Computed values

Compound & Case & Method & Result \\
\hline
substitutional Br at a top-layer Al site of the Al/Ru-terminated RuAl(110) surface & optimized geometry has Br off its nominal site & rev-vdW-DF2 & z(Br) − z(top atoms of clean surface) 1.33 Å; off-centre displacement of the bromine atom 1.38 Å; minimum Br–Ru interatomic distance 2.58 Å; net charge on bromine (Bader partitioning) -0.37 e; maximum displacement of the host atoms 0.20 Å \\
Br in place of one Co atom in the top plane of the Co/Si-terminated CoSi2(110) surface & Br relaxes off the site & rev-vdW-DF2 & z(Br) − z(top atoms of clean surface) 1.63 Å; off-centre displacement of the bromine atom 2.20 Å; minimum Br–Si interatomic distance 2.42 Å; net charge on bromine (Bader partitioning) -0.55 e; maximum displacement of the host atoms 0.46 Å \\
Br_Si in tetragonal MoSi$_{2}$(110) (Mo/Si termination, site depth 4.5 Å) & - & rev-vdW-DF2 & z(Br) − z(top atoms of clean surface) -4.50 Å; off-centre displacement of the bromine atom 0.05 Å; minimum Br–Mo interatomic distance 2.59 Å; minimum Br–Si interatomic distance 2.74 Å; net charge on bromine (Bader partitioning) -0.50 e; maximum displacement of the host atoms 0.18 Å \\
Br in place of one Mo atom 2.1 Å below the Mo(110) surface & - & rev-vdW-DF2 & z(Br) − z(top atoms of clean surface) -1.99 Å; off-centre displacement of the bromine atom 0.14 Å; minimum Br–Mo interatomic distance 2.57 Å; net charge on bromine (Bader partitioning) -0.61 e; maximum displacement of the host atoms 0.12 Å \\